DFT results

Calculations on the reaction O-H* + Mo(NtBu)2(NMe2)2 → O-Mo(NtBu)2(NMe2)* + HNMe2 (Mo(NtBu)2(NMe2)2 = bis(tert-butylimido)bis(dimethylamido)molybdenum) on amorphous HfO2 with 6.7 OH per nm² (2.39 nm² cell) with r2SCAN+rVV10 (remark: one patch of a glass that a learned potential made) yield a newly formed Mo-O bond length in the product of 1.95 Å. Calculations on the reaction O-H* + Ru(tmm)(CO)3 → O-Ru(CO)3(tmm·H)* (Ru(tmm)(CO)3 = tricarbonyl(trimethylenemethane)ruthenium) at a full inhibitor layer of 3-hexyne (bound by hexyne + H* → C6H11*; 3.1 per nm²), less one molecule per cell, on O-terminated TiN(111) with 1 ML O on the sites of the next N layer and H on 1/3 of the O atoms (in-plane cell area 1.62 nm², pressure of the gas 10 Pa) with transition-state theory on r2SCAN+rVV10 (remark: not checked against measurements; from a constrained structure, not a true saddle; the final products' energy is unknown; with estimated vibrations) yield a base-10 logarithm of the per-site net rate in s⁻¹ at 150 °C, assuming no competing reactions of -32.1, a base-10 logarithm of the per-site net rate in s⁻¹ at 250 °C, assuming no competing reactions of -26.1 and a base-10 logarithm of the per-site net rate in s⁻¹ at 350 °C, assuming no competing reactions of -21.9. Calculations on the reaction [C6H6N]* + Ru(EtCp)2 → EtCp* + [C6H6N]Ru(EtCp) (Ru(EtCp)2 = bis(ethylcyclopentadienyl)ruthenium) at a full inhibitor layer of aniline (bound by aniline → C6H6N* + ½ H2; 3.9 per nm²) on clean Cu(100) (in-plane cell area 1.01 nm², pressure of the gas 10 Pa) with transition-state theory on rev-vdW-DF2//r2SCAN+rVV10 (remark: not checked against measurements; a higher saddle may lie on the way; a surface atom is drawn up, over an unknown barrier; an inhibitor lifts off the surface, over an unknown barrier; crowded by its periodic images; from a constrained structure, not a true saddle; the true top may be higher; with estimated vibrations) yield a base-10 logarithm of the per-site net rate in s⁻¹ at 150 °C, assuming no competing reactions of -40.5, a base-10 logarithm of the per-site net rate in s⁻¹ at 250 °C, assuming no competing reactions of -32.9 and a base-10 logarithm of the per-site net rate in s⁻¹ at 350 °C, assuming no competing reactions of -27.7. With optB88-vdW//r2SCAN+rVV10, we obtain for HfCl4 adsorbed on a full inhibitor layer of 1,3-diisopropylimidazol-2-ylidene (bound by IiPr → C9H15N2* + ½ H2; 1.9 per nm²), less one molecule per cell, on clean Ru(0001) (1.57 nm² supercell) (remark: not checked against measurements) an adsorption energy for molecular (undissociated) adsorption, negative if favourable of -2.83 eV. Calculations on the reaction N-H* + Ir(acac)3 → N-Ir(acac)2* + Hacac (Ir(acac)3 = tris(acetylacetonato)iridium) on amorphous Si3N4 with 4.3 NH2 and 4.3 NH per nm² (2.33 nm² cell) with HSE06-D3(BJ)//r2SCAN+rVV10 (remark: not checked against measurements; its edge-sharing tetrahedra may be unusually reactive; one patch of a glass that a learned potential made; the slab has a lower form) yield a ΔE_rxn (separated reactants → adsorbed products) of -0.38 eV, a ΔE_rxn (separated reactants → separated products) of 0.95 eV and an energy cost of desorbing the volatile by-product of 1.34 eV. Calculations on the reaction ZrCp(NMe2)3 → Zr(C5H5)(NMe2)2* + NMe2* (ZrCp(NMe2)3 = (cyclopentadienyl)tris(dimethylamido)zirconium) at a full inhibitor layer of (dimethylamino)trimethylsilane (bound by SiMe3(NMe2) → SiC5H14N* + ½ H2; 2.0 per nm²) on clean W(110) (1.48 nm² supercell) with rev-vdW-DF2//r2SCAN+rVV10 (remark: not checked against measurements; a product has no bond to the surface, and might desorb; the inhibitors move aside, over an unknown barrier) yield a ΔE_rxn (separated reactants → adsorbed products) of 0.72 eV. Calculations on the reaction Ru(dmbd)(CO)3 → Ru(dmbd)(CO)2* + CO (Ru(dmbd)(CO)3 = tricarbonyl(2,3-dimethylbutadiene)ruthenium) on pristine amorphous Al2O3 (1.11 nm² supercell) with ωB97M-V//r2SCAN+rVV10 (remark: r2SCAN+rVV10 missed its lab check on barriers; one patch of a glass that a learned potential made) yield an activation barrier from the adsorbed state of 1.45 eV and an apparent activation energy relative to the separated reactants of 0.31 eV. Calculations on the reaction [C7H5O2]* + MoO2Cl2 → Cl* + [C7H5O2]MoO2Cl at a full inhibitor layer of benzoic acid (bound by PhCOOH + OH* → C7H5O2* + H2O; 3.4 per nm²) on a-SiO2 slab with 4.1 surface OH per nm² (1.45 nm² supercell) with r2SCAN+rVV10 (remark: not checked against measurements; a higher saddle may lie on the way; from a constrained structure, not a true saddle; one patch of a glass that a learned potential made; the slab has a lower form) yield an apparent activation energy relative to the separated reactants of 0.91 eV and an activation barrier from the adsorbed state of 1.39 eV. Calculations on the reaction Si(OH)(OtBu)3 → Si(OH)(OtBu)2* + OtBu* (Si(OH)(OtBu)3 = tris(tert-butoxy)(hydroxy)silane) at a full inhibitor layer of (dimethylamino)trimethylsilane (bound by SiMe3(NMe2) → SiC5H14N* + ½ H2; 2.0 per nm²) on clean Mo(110) (1.54 nm² supercell) with r2SCAN+rVV10 (remark: not checked against measurements; a product has no bond to the surface, and might desorb; other bonds change too; the inhibitors move aside, over an unknown barrier) yield a ΔE_rxn (separated reactants → adsorbed products) of 2.09 eV.